DFT results

An O atom (bonded to 2 In, 1 Ga and 1 Zn at 1.85 to 2.19 Å) in a-InGaZnO4 (cooling rate 3 K/ps) (defect-free, quenched sample 4) was studied in HSE06 on r2SCAN geometries (remark: such values missed their lab check; a learned potential made the glass; the sign means little, as η is near 1), where its C_Q(¹⁷O) equals -2.61 MHz.